[r2SCAN] Li2BaPbO4 in I-42m: mass per unit volume = 6.03 g/cm3, E_compound − E_competing phases = 48 meV/atom, cohesive energy of the solid = 4.30 eV atom⁻¹
[r2SCAN] ScTiN2 in P4/mmm: mass per unit volume = 4.85 g/cm3, E_compound − E_competing phases = 37 meV/atom, cohesive energy of the solid = 6.60 eV atom⁻¹, DOS(EF) = 0.28 per eV per atom
[r²SCAN+U+rVV10] Ge2Te3 in C2/m: mass per unit volume = 4.97 g/cm3, E_compound − E_competing phases = 54 meV/atom
[r²SCAN+U] RbCrV2O7 in P2/c: mass per unit volume = 4.23 g/cm3, E_compound − E_competing phases = 4 meV/atom